crystal, system, method, remark, result
amorphous phase of In-Ga-Zn-O with 3:1:2 cation stoichiometry, "Zn atom (neighbours O at 2.05, 2.11, 2.18, 2.23 and 2.26 Å; H at 1.80 Å; nearest metal Zn at 2.86 Å; 1.77 Å from the defect) at an O vacancy holding one H (charge +1; as H on metal; the missing O was bonded to 2 In and 2 Zn; nearest metals Zn at 1.8 Å, In at 2.1 Å, In at 2.5 Å, Zn at 2.6 Å and In at 3.1 Å)", HSE06 on r²SCAN geometries, "such values missed their lab check; a learned potential made the glass; the sign means little, as η is near 1", ⁶⁷Zn quadrupolar coupling constant C_Q 10.2 MHz; asymmetry parameter of the nuclear quadrupole interaction 0.98
amorphous In-Zn oxide (In:Zn = 1:1), "Zn atom (bonded to 3 O; to 4 O without the defect; 2.11 Å from the defect) at an O vacancy (charge 0; the missing O was bonded to 2 In and 2 Zn; nearest metals Zn at 1.6 Å, In at 2.0 Å, Zn at 2.1 Å, In at 2.3 Å and Zn at 3.4 Å)", HSE06 on r²SCAN geometries, "such values missed their lab check; a learned potential made the glass; it may ionize in a larger cell; the sign means little, as η is near 1", ⁶⁷Zn quadrupolar coupling constant C_Q -40.4 MHz
"InGaZnO4 (amorphous, quench rate = 3 K/ps)", "Zn atom (bonded to 4 O at 1.95 to 2.05 Å), defect-free, melt-quenched sample 7", r²SCAN with semicore states, "such values missed their lab check; a learned potential made the glass; the sign means little, as η is near 1", ⁶⁷Zn quadrupolar coupling constant C_Q -19.6 MHz
amorphous phase of In-Ga-Zn-O with 1:1:2 cation stoichiometry, "Zn atom (neighbours O at 1.91, 1.94 and 2.04 Å; H at 1.68 Å; nearest metal Zn at 2.72 Å; 1.68 Å from the defect) at an O vacancy holding one H (charge +1; as H on metal; the missing O was bonded to 1 In, 1 Ga and 2 Zn; nearest metals Zn at 2.0 Å, Zn at 2.0 Å, In at 2.2 Å, Ga at 2.5 Å and Zn at 3.4 Å)", r²SCAN, such values missed their lab check; a learned potential made the glass, ⁶⁷Zn quadrupolar coupling constant C_Q 19.7 MHz; asymmetry parameter of the nuclear quadrupole interaction 0.39
amorphous In-Ga-Zn oxide (In:Ga:Zn = 1:3:6), "Zn atom (bonded to 4 O at 1.92 to 1.99 Å), defect-free, quenched sample 1", r²SCAN with semicore states, such values missed their lab check; a learned potential made the glass, ⁶⁷Zn quadrupolar coupling constant C_Q 26.5 MHz
amorphous In-Ga-Zn oxide (In:Ga:Zn = 3:1:1), "Zn atom (bonded to 3 O; to 4 O without the defect; 3.50 Å from the defect) at an O vacancy holding one H (charge -1; as H on metal; the missing O was bonded to 2 In and 1 Zn; nearest metals Ga at 1.1 Å, Zn at 1.8 Å, Zn at 2.0 Å, In at 3.3 Å and Zn at 3.4 Å)", r²SCAN, "such values missed their lab check; a learned potential made the glass; it may ionize in a larger cell; metals trap two of the electrons, and in HSE06 such forms are almost never as stable as charge +1", ⁶⁷Zn quadrupolar coupling constant C_Q 49.4 MHz; asymmetry parameter of the nuclear quadrupole interaction 0.59
amorphous phase of In-Ga-Zn-O with 4:2:3 cation stoichiometry, "Zn atom (bonded to 4 O; 2.35 Å from the defect) at interstitial H (charge +1; as a hydroxyl; nearest metals Zn at 2.3 Å, Zn at 2.6 Å, Zn at 2.7 Å, In at 2.8 Å and In at 2.8 Å)", r²SCAN, such values missed their lab check; a learned potential made the glass, ⁶⁷Zn quadrupolar coupling constant C_Q -13.4 MHz; asymmetry parameter of the nuclear quadrupole interaction 0.82
amorphous indium zinc oxide with an atomic In:Zn ratio of 1:3, "Zn atom (bonded to 4 O; 3.49 Å from the defect) at an O vacancy holding one H (charge -1; as H on metal; the missing O was bonded to 1 In and 3 Zn; nearest metals Zn at 1.5 Å, Zn at 2.0 Å, Zn at 2.1 Å, In at 2.1 Å and In at 3.5 Å)", r²SCAN, "such values missed their lab check; a learned potential made the glass; it may ionize in a larger cell; metals trap two of the electrons, and in HSE06 such forms are almost never as stable as charge +1", ⁶⁷Zn quadrupolar coupling constant C_Q 20.3 MHz; asymmetry parameter of the nuclear quadrupole interaction 0.50